Simulation summary

Sr$_{8}$Ca(001) surface (space group I4/mmm), 5.9 Å thick film by PET-OMat-S (machine-learned potential) => surface energy 0.31 J/m^2
Au4In2Sb (space group R-3m), (11-20) surface, 3.6 Å film by r2SCAN => surface energy 0.58 J/m^2
Be$_{2}$SnSiP$_{4}$(100) surface (space group I$\bar{4}$), 10.5 Å thick film by r2SCAN => surface energy 1.23 J/m^2
UIrSi$_{3}$(100) surface (space group I4mm), 6.2 Å thick film by MS0 (remark: doubtful: it includes the strain energy of another functional's geometry) => surface energy 1.41 J/m^2
Pd8Zn2As (space group Immm), (001) surface, 6.6 Å film by r²SCAN+SOC (remark: doubtful: it includes the strain energy of another functional's geometry) => surface energy 1.43 J/m^2
La$_{6}$AlSb$_{2}$(10$\bar{1}$0) surface (space group P$\bar{6}$2m), 7.3 Å thick film by r2SCAN => surface energy 0.85 J/m^2
Ag$_{2}$AlTe$_{3}$(010) surface (space group Cc), 13.3 Å thick film by LDA (remark: doubtful: it includes the strain energy of another functional's geometry) => surface energy 0.47 J/m^2
Zr$_{2}$BN(001) surface (space group Cmcm), 6.4 Å thick film by HSE06 (remark: doubtful: it includes the strain energy of another functional's geometry) => surface energy 2.67 J/m^2
SrMg$_{4}$Ag$_{2}$(001) surface (space group P4$_{2}$/mnm), 4.6 Å thick film by SCAN+rVV10 (remark: doubtful: it includes the strain energy of another functional's geometry) => surface energy 0.93 J/m^2
InAl5As6 (space group C2), (100) surface, 12.2 Å film by PET-OMAD-S (machine-learned potential) => surface energy 0.77 J/m^2
ScPdIn$_{2}$(110) surface (space group C2/m), 6.7 Å thick film by HSE12 (remark: doubtful: it includes the strain energy of another functional's geometry) => surface energy 1.12 J/m^2
Pd$_{5}$Se(100) surface (space group C2/m), 3.8 Å thick film by HSE06 (remark: doubtful: it includes the strain energy of another functional's geometry) => surface energy 1.39 J/m^2
CdGaAsS(11$\bar{2}$0) surface (space group R3m), 4.0 Å thick film by MS-B86bl (remark: doubtful: it includes the strain energy of another functional's geometry) => surface energy 0.30 J/m^2
BaGa$_{3}$Al(100) surface (space group I4mm), 6.8 Å thick film by WC (remark: doubtful: it includes the strain energy of another functional's geometry) => surface energy 0.83 J/m^2
Zr$_{2}$PdAl$_{3}$(10$\bar{1}$0) surface (space group P6$_{3}$/mmc), 9.2 Å thick film by r2SCAN => surface energy 1.76 J/m^2
Fe$_{5}$Ga(100) surface (space group C2/m), 13.8 Å thick film by HSE06 (remark: doubtful: it includes the strain energy of another functional's geometry) => surface energy 2.07 J/m^2
MnGaSi (space group I4/mmm), (101) surface, 8.7 Å film by LDA (remark: doubtful: it includes the strain energy of another functional's geometry) => surface energy 2.08 J/m^2
Sc$_{2}$SiSe(11$\bar{2}$0) surface (space group R$\bar{3}$m), 5.7 Å thick film by LDA (remark: doubtful: it includes the strain energy of another functional's geometry) => surface energy 1.60 J/m^2
Co8Al (space group I4/mmm), (110) surface, 10.5 Å film by PBEsol => surface energy 3.13 J/m^2
Cu$_{2}$ZrTe$_{3}$(001) surface (space group C2/m), 21.4 Å thick film by r²SCAN+D3(BJ) => surface energy 0.55 J/m^2
Mg$_{2}$ScSn$_{3}$(010) surface (space group Cmmm), 14.3 Å thick film by r²SCAN+D3(BJ)-ATM => surface energy 0.59 J/m^2
WGe$_{2}$(100) surface (space group Pnma), 12.7 Å thick film by PET-OMat-S (machine-learned potential) => surface energy 1.50 J/m^2
In4AlP4As (space group I-4m2), (100) surface, 4.1 Å film by optPBE-vdW (remark: doubtful: it includes the strain energy of another functional's geometry) => surface energy 0.61 J/m^2
Zr2Sb (space group I4/mmm), (100) surface, 4.1 Å film by r2SCAN => surface energy 1.57 J/m^2
Ni$_{5}$Si(10$\bar{1}$0) surface (space group P$\bar{6}$2m), 11.0 Å thick film by r2SCAN => surface energy 2.62 J/m^2
La$_{2}$CoAg(010) surface (space group P2$_{1}$/m), 8.9 Å thick film by r²SCAN+rVV10 => surface energy 0.81 J/m^2
Ga$_{6}$Sn(101) surface (space group P4/nbm), 9.4 Å thick film by HSE03 (remark: doubtful: it includes the strain energy of another functional's geometry) => surface energy 0.51 J/m^2
RhGa$_{4}$(001) surface (space group P$\bar{4}$2$_{1}$c), 13.0 Å thick film by HSE12 (remark: doubtful: it includes the strain energy of another functional's geometry) => surface energy 1.17 J/m^2
CoCrP$_{2}$(001) surface (space group P2$_{1}$/m), 17.3 Å thick film by LDA (remark: doubtful: it includes the strain energy of another functional's geometry) => surface energy 2.32 J/m^2
GeSc$_{2}$Te$_{4}$(100) surface (space group I$\bar{4}$m2), 5.9 Å thick film by r2SCAN => surface energy 0.20 J/m^2
Cs$_{2}$BaCd$_{2}$O$_{4}$(010) surface (space group C2/m), 5.9 Å thick film by PBEsol => surface energy 0.43 J/m^2
ErTl (space group Pm-3m), (110) surface, 10.6 Å film by PBEsol => surface energy 0.84 J/m^2